Computed values

According to r²SCAN, AgTi4C3 (P63/mmc, no. 194) (substrate: Cu(111)) has a strain at the best simple match to Cu(111) of 17.6 %, a strain at the best match to Cu(111) that keeps its symmetry of 4.9 %, a strain at the best simple match to Cu(111) that keeps its symmetry of 17.6 % and a smallest cell that fits Cu(111) within 2% of 72 Å².